First-principles data

crystal, space group, case, method, remark, result
tetragonal SrBeI4, I4_1/a, -, r2SCAN+rVV10, -, formation energy from the elements -1.24 eV per atom
rhombohedral Sc3VO6, R-3, -, r2SCAN+U, the magnetic order is undecided, net magnetization 0.20 μB per atom
cubic Ca3NdO4, Pm-3m, compare: mixture, RPBE, 4f levels left out, bandgap computed using the RPBE functional 0.00 eV
Ag2ZnPtO4, P-31m, -, G₀W₀@r2SCAN, -, "calculated direct–fundamental quasiparticle gap difference (G₀W₀, electron–hole interaction neglected) 0.51 eV"
monoclinic holmium oxysulfate, C2/c, -, r2SCAN, -, ρ_calc 7.34 g/cm^3; decomposition energy ΔE_d (compound minus competing phases) -52 meV per atom
tetragonal CaPr2YZn2, P4/mmm, -, r2SCAN, -, ρ_calc 5.13 g/cm^3; decomposition energy ΔE_d (compound minus competing phases) 18 meV per atom; DOS at the Fermi level 0.65 per eV per atom
tetragonal Sc4GaGe3O4 (101), P-42m, -, r2SCAN, -, surface energy per unit area 1.12 J m⁻²
tetragonal Hf4NbOsBi2, I4/mcm, -, r2SCAN, -, net magnetization 0.00 μB per atom
RhIrS3, Pca21, "temperature: 600, bands: hse06, carriers: electrons, doping: 19", "AMSET without the carriers' screening of phonons (r2SCAN's bands fitted to HSE06's, with spin-orbit coupling)", -, n-type carrier mobility at 600 K computed with AMSET 50 cm²/(V s); electron mobility μ_e at 600 K along the second-highest-mobility axis (AMSET) 59 cm²/(V s); Fröhlich scattering fraction for electrons in the impurity-free crystal at 600 K 72 %; inverse electron lifetime due to polar phonons in the impurity-free crystal at 600 K 18.8 per ps; electron drift mobility μ computed using AMSET at a carrier density of 10¹⁹ cm⁻³ and 600 K 32 cm²/(V s); n-type electrical conductivity from AMSET at a carrier density of 10¹⁹ cm⁻³ and T = 600 K 51 S/cm
tetragonal Cu2GaBS4, I-4, -, HSE06, -, calculated E_g (direct) 3.08 eV
tetragonal NdTeF, P4/nmm, -, HSE06, -, ρ_calc 7.22 g/cm^3; decomposition energy ΔE_d (compound minus competing phases) 51 meV per atom
cubic AgSe, Pa-3, "temperature: 300, bands: hse06, carriers: holes, doping: 19", "AMSET without the carriers' screening of phonons (r2SCAN's bands fitted to HSE06's, with spin-orbit coupling)", -, hole mobility at room temperature (AMSET) 7 cm²/(V s); AMSET hole mobility along the second-best axis at room temperature 7 cm²/(V s); POP share of the total hole scattering rate at room temperature (pure crystal) 67 %; hole POP scattering rate at room temperature (undoped crystal) 82.1 per ps; AMSET-calculated mobility at room temperature for a hole concentration of 10¹⁹ cm⁻³ 5 cm²/(V s); p-type conductivity at p = 10¹⁹ cm⁻³ and 300 K (AMSET) 8 S/cm